DFT results

SevenNet-l3i5 (machine-learned potential) run on LaGa2Sb (space group P4/mmm) finished: ΔEf = -0.60 eV per atom
MS0 run on HfMo₂Si₂Zr (space group Pmn2₁, #31) (remark: doubtful: it includes the strain energy of another functional's geometry) finished: ΔEf = -0.62 eV per atom
r2SCAN run on La₃Mg₄Sr (space group I4₁/amd, #141) finished: ΔEf = -0.09 eV per atom
SevenNet-0 (machine-learned potential) run on NTlZr₂ MAX phase finished: ΔEf = -0.98 eV per atom